* H-terminated 4H-SiC(0001) (one H per surface Si atom), etch step (*C)3Si• + PF5(g) → (*C)3SiF + PF4(g) (the dangling bond taking F from PF5), 0.98 nm² cell: r2SCAN+rVV10 (remark: on the hexagonally stacked one of this polytype's two terraces; charges from the smooth valence density) Bader charge on the reacting Si in the TS 2.42 e, Bader charge on the reacting P in the TS 3.59 e, Bader charge on the reacting F in the TS -0.82 e
* amorphous SiO2 with 4.1 F/nm², ligand transfer F* + HBr → Br* + HF, which hands Br to a top Si atom (originally bonded to 3 O and 1 F), 1.45 nm² cell: r2SCAN+rVV10 (remark: one patch of a glass that a learned potential made; the surface is metastable, as it has a lower form) Bader charge on the reacting Si atom in the transition state 3.27 e, Bader charge on the reacting F atom in the transition state -0.78 e, Bader charge on the reacting H atom in the transition state 0.61 e, Bader charge on the reacting Br atom in the transition state -0.57 e
* β-Si3N4(0001) with 6.0 F and 6.0 NH per nm², etch step (*N)2SiF2 + COF2(g) → (*N)SiF3 + *N(COF) (COF2 breaking the Si-N back bond; once the site has reacted with 1 HF; the site also has a dative bond to *NH2), 1.50 nm² cell: r2SCAN+rVV10 (remark: charges from the smooth valence density) Bader charge on the reacting Si in the TS 3.19 e, Bader charge on the reacting N in the TS -1.96 e, Bader charge on the reacting C in the TS 2.11 e, Bader charge on the reacting F in the TS -0.64 e